Simulation summary

With PBEsol, we obtain for α-aluminum trifluoride in R-3c (+3% biaxial strain in the (0001) plane) an energy relative to the unstrained cell of 1.783 meV/atom and a mean in-plane stress, positive in tension of 1.645 GPa.
Calculations on trigonal Al2GaP2As in P3m1 (+3% biaxial strain in the (0001) plane, other dimensions held) with PET-MAD-S 1.6 (machine-learned potential) yield an energy relative to the unstrained cell of 20.95 meV/atom and a mean in-plane stress, positive in tension of 4.958 GPa.
Calculations on zinc-blende ZnS in F-43m (+1.5% uniaxial strain along [111]) with Stillinger-Weber (force field) yield an energy relative to the unstrained cell of 0.857 meV/atom and a uniaxial stress, positive in tension of 0.927 GPa.
With r2SCAN, we obtain for BaAlGeH in P3m1 (+2% biaxial strain in the (0001) plane, other dimensions held) an energy relative to the unstrained cell of 7.630 meV/atom and a mean in-plane stress, positive in tension of 2.816 GPa.
With EAM (force field), we obtain for hcp elemental silver in P63/mmc (+1% biaxial strain in the (0001) plane, other dimensions held) an energy relative to the unstrained cell of 2.510 meV/atom and a mean in-plane stress, positive in tension of 2.252 GPa.
With PBE+D3(BJ), we obtain for CuAu-ordered Ga0.5Al0.5As in P-4m2 (-1.2% uniaxial strain along [001]) an energy relative to the unstrained cell of 0.763 meV/atom and a uniaxial stress, positive in tension of -0.874 GPa.
With PET-MAD-S 1.6 (machine-learned potential), we obtain for rhombohedral ordered Ga0.5Al0.5N in R-3m (+0.8% uniaxial strain along [0001]) an energy relative to the unstrained cell of 1.019 meV/atom and a uniaxial stress, positive in tension of 4.694 GPa.
Calculations on trigonal ordered In0.5Ga0.5N in P3m1 (-3% biaxial strain in the (0001) plane, other dimensions held) with PET-MAD-S 1.6+D3(BJ) (machine-learned potential) yield an energy relative to the unstrained cell of 30.31 meV/atom and a mean in-plane stress, positive in tension of -13.01 GPa.
Calculations on tetragonal ordered Sn0.5Ge0.25Si0.25 in P-4m2 (+2% uniaxial strain along [001]) with LDA yield an energy relative to the unstrained cell of 2.570 meV/atom and a uniaxial stress, positive in tension of 1.578 GPa.
Calculations on B2 cobalt monoaluminide in Pm-3m (+2% uniaxial strain along [001], other dimensions held) with EAM (force field) yield an energy relative to the unstrained cell of 3.498 meV/atom and a uniaxial stress, positive in tension of 5.143 GPa.
With SevenNet-l3i5 (machine-learned potential), we obtain for rhombohedral ordered Mg0.5Zn0.5Se in R-3m (+1.12% shear strain between [11-20] and [0001]) an energy relative to the unstrained cell of 0.077 meV/atom and a shear stress of 0.112 GPa.
Calculations on SnSi3 in P-4m2 (-0.75% biaxial strain in the (001) plane) with PET-OMat-S (machine-learned potential) yield an energy relative to the unstrained cell of 0.956 meV/atom and a mean in-plane stress, positive in tension of -0.857 GPa.
Calculations on rhombohedral GeC (germanium carbide) in R-3m (+1% uniaxial strain along [1-100]) with PET-MAD-S 1.6 (machine-learned potential) yield an energy relative to the unstrained cell of 1.348 meV/atom and a uniaxial stress, positive in tension of 3.398 GPa.
With PBEsol, we obtain for rhombohedral AlBNAs in R3m (+2.4% biaxial strain in the (10-10) plane, other dimensions held) an energy relative to the unstrained cell of 16.34 meV/atom and a mean in-plane stress, positive in tension of 8.428 GPa.
With PET-OMat-S+D3(BJ) (machine-learned potential), we obtain for low quartz (silicon dioxide) (+1% biaxial strain in the (0001) plane) an energy relative to the unstrained cell of 0.716 meV/atom and a mean in-plane stress, positive in tension of 0.906 GPa.
Calculations on cubic disodium sulfide (+3% biaxial strain in the (110) plane) with PW91 yield an energy relative to the unstrained cell of 6.153 meV/atom and a mean in-plane stress, positive in tension of 1.583 GPa.